r²SCAN-D4//ωB97X-D3(BJ) run on gas-phase dissociative ionization e⁻ + ScCl3(OMe2) → ScCl3 + Me2O⁺ + 2 e⁻ (remark: not checked against measurements) finished: thermochemical reaction threshold ΔE(0 K) = 10.93 eV
rev-vdW-DF2//r²SCAN+rVV10 run on F2 adsorbed on bare α-quartz SiO2(0001), closed by siloxane bridges, coverage 0.70 per nm², intact (remark: not checked against measurements) finished: electronic adsorption energy ΔE_ads, exothermic negative = -0.09 eV
rev-vdW-DF2 run on MoSe2/WSe2/MoSe2 trilayer with AbA BaB AbA stacking, anion positions in capital letters, lowest plane first, strained to remove the lattice mismatch (remark: not checked against measurements) finished: VBM relative to the vacuum level above = -5.211 eV, conduction band edge E_c relative to the vacuum level on the upper side = -4.186 eV
hybrid DFT (HSE06) run on Pb2ZrTiO6 (R3m), Mo(Pb) center, Wyckoff 3a site, 9-fold coordinated by O, mean neighbour distance 2.77 Å (remark: a lower state may be missing; less sure for a partly filled d or f shell; the carriers may be the host's own; a charge may not be stable; the host's gap is unsure) finished: transition level (4−/2−) above E_v = 3.43 eV, transition level (4−/2−) below E_c = 0.50 eV
DD-r²SCAN run on diamond cubic Si (Fd-3m), interstitial vanadium (V, which isn't a vacancy), net spin 3 μB at charge +2 and 4 μB at charge +1 (remark: this level is far from its measurements) finished: mass-weighted lattice relaxation ΔQ between the +2 and +1 charge states = 0.39 amu^½ Å, maximum ionic displacement between the +2 and +1 charge states = 0.02 angstrom
r²SCAN+rVV10 run on Ta adatom on free-standing O-doped 1H-MoS2 monolayer (one upper-face S replaced by O), adsorption from the upper side, relaxed finished: Q_B(Ta) = 1.47 e, Hirshfeld magnetic moment of Ta = 1.06 Bohr magnetons, N↑ − N↓ = 1 Bohr magnetons, closest Ta–O distance = 1.84 angstrom, closest Ta–S distance = 2.42 angstrom, closest Ta–Mo distance = 2.54 angstrom
r²SCAN+rVV10 run on a free-standing (011) film of 16 cation layers cut from monoclinic (P21/c) HfO2, bare (remark: not checked against measurements) finished: ⟨d_bond⟩ in cation layer 1 from the surface (both faces averaged) = 2.062 angstrom, ⟨d_bond⟩ in cation layer 2 from the surface (both faces averaged) = 2.120 angstrom, ⟨d_bond⟩ in cation layer 3 from the surface (both faces averaged) = 2.123 angstrom, ⟨d_bond⟩ in cation layer 4 from the surface (both faces averaged) = 2.127 angstrom, ⟨d_bond⟩ in cation layer 5 from the surface (both faces averaged) = 2.125 angstrom, ⟨d_bond⟩ in cation layer 6 from the surface (both faces averaged) = 2.125 angstrom
DFT (PBEsol) run on ferroelectric Pca21-phase Hf0.25Zr0.75O2 with uncompensated V_O (6.25% of O sites), σ = 0, single SQS configuration, Zr24Hf8O60 (remark: not checked against measurements) finished: Hill-averaged bulk modulus = 194 GPa, VRH shear modulus = 98 GPa
LAK on r²SCAN geometries run on amorphous InGaZnO4, O atom (bonded to 2 In, 1 Ga and 1 Zn; 2.74 Å from the defect) at interstitial H (charge -1; as H on metal; nearest metals In at 1.9 Å, In at 1.9 Å, Ga at 2.8 Å, Ga at 2.8 Å and Zn at 3.2 Å) (remark: such values missed their lab check; a learned potential made the glass; usually not the lowest form at this charge; includes a lasting rearrangement of the glass) finished: NQCC C_Q for ¹⁷O = -2.31 MHz
harmonic transition-state theory on rev-vdW-DF2 run on *NH3 → *NH2 + *H on C6H6*-precovered Mo(110), 1.1 C6H6* nm⁻², cell cross-section 1.75 nm^2 (remark: this method missed its lab check on clean surfaces' barriers; any barrier to entering the layer is left out) finished: log10 of the probability of reaction per impinging gas molecule at 300 °C, provided the layer does not block it = -0.3
DFT-LDA run on anatase TiO2 with 1 Al for Ti and 1 F for O in 8 formula units, lowest arrangement found, stress-free (remark: the same calculation in r2SCAN+rVV10 missed its lab check; these methods wrongly put other TiO2 phases below rutile) finished: total energy with respect to the rutile phase = 1.1 meV per formula unit
LAK on r²SCAN geometries run on amorphous indium-zinc oxide (1:3 In:Zn), O atom (bonded to 2 In and 2 Zn; 2.94 Å from the defect) at an O vacancy (charge 0; the missing O was bonded to 1 In and 3 Zn; nearest metals Zn at 1.7 Å, Zn at 1.8 Å, In at 2.0 Å, Zn at 2.4 Å and In at 3.3 Å) (remark: such values missed their lab check; a learned potential made the glass) finished: NQCC C_Q for ¹⁷O = 1.41 MHz
ωB97M-V//r²SCAN+rVV10 run on InMe3 adsorbed on a free monolayer of WS2, coverage 0.72 per nm², intact (remark: not checked against measurements) finished: electronic adsorption energy ΔE_ads, exothermic negative = -0.63 eV
HSE06-D3(BJ)//r²SCAN+rVV10 run on ScF3(100) at its fivefold site, ligand transfer F* + SiCl2(CH3)2 → Cl* + SiFCl(CH3)2, which hands Cl to a top Sc atom (originally bonded to 5 F), 1.62 nm² cell (remark: not checked against measurements) finished: reactant adsorption energy before reaction (negative means binding) = -0.98 eV, energy of reaction between the separated reactants and the separated products = -0.33 eV, E(adsorbed products) − E(separated reactants) = -1.10 eV, desorption energy (E_des) of the gas-phase product = 0.77 eV
HISS run on O-site N in amorphous In-Zn mixed oxide ([In]:[Zn] = 1:5), where the host O had one 1.94 Å bond to Zn and two bonds to In of 2.09 and 2.25 Å (remark: a learned potential made the glass; not checked against measurements, and a related check on crystals missed; a single hole may be bound too weakly; one site in one model; may include the glass's own relaxation) finished: effective correlation energy U_eff = -0.90 eV
DFT (r2SCAN) run on zinc-blende InAs, P(As) center, charge-neutral finished: distance of the phosphorus atom from its nominal lattice position = 0.00 angstrom